{"formula": "amorphous In-Ga-Zn oxide (In:Ga:Zn = 2:1:1)", "case": "Zn atom (bonded to 4 O; 3.65 Å from the defect) at interstitial H (charge +1; as a hydroxyl; nearest metals Zn at 2.5 Å, In at 2.7 Å, In at 2.8 Å, In at 3.2 Å and In at 3.2 Å)", "xc": "r2SCAN meta-GGA", "remark": "such values missed their lab check; a learned potential made the glass; the sign means little, as η is near 1", "⁶⁷Zn NQCC (C_Q) [MHz]": -25.8, "asymmetry parameter of the nuclear quadrupole interaction": 0.91}
{"formula": "dissociation of adsorbed SiH₃Br into SiH₂Br* and H* on Si-terminated t-WSi₂(112) (tetragonal)", "xc": "harmonic transition-state theory on RPBE//rev-vdW-DF2", "remark": "the reactant is unbound in this method, so this means little", "log10(k_f/s⁻¹) at 200 °C": 6.3, "log10(k_f/s⁻¹) at 300 °C": 7.1, "log10(k_f/s⁻¹) at 400 °C": 7.7}
{"formula": "gas-phase dissociative electron attachment e⁻ + Cu(acac)(SMe2) → Cu(acac)⁻ + Me2S", "case": "acac: acetylacetonato", "xc": "r²SCAN-D4//ωB97X-D3(BJ)", "remark": "not checked against measurements", "reaction threshold energy from thermochemistry at 0 K [eV]": 1.05}
{"formula": "Ru(0001), with a full layer of H in fcc hollows", "case": "reaction aniline → C6H6N* + H* (by C-H scission), 1.01 nm² cell", "xc": "RPBE//r²SCAN+rVV10", "remark": "not checked against measurements", "ΔE, separated reactants → adsorbed products, annealed surface [eV]": 2.27}